First-principles data

Formula  Symmetry  Method  Net moment [μB per atom]
alpha-LiAlO2  R-3m  r2SCAN+D4  0.00
VPtAl  F-43m  r2SCAN+rVV10  0.00
SrHgO2  R-3m  GGA-PBE  0.00
Mn3FeP4  Cc  r2SCAN meta-GGA  0.68
NH4FeS2  I-42d  r2SCAN meta-GGA  0.00
BaCuO2  Cmcm  HSE06 hybrid DFT  0.00
Li3AgO2  Ibam  r2SCANh  0.00
antifluorite Be2B  Fm-3m  GGA-PBE  0.00